With AM05, we obtain for Hf2BSe (R3m) (remark: doubtful: it includes the strain energy of another functional's geometry) a formation energy of -1.06 eV per atom.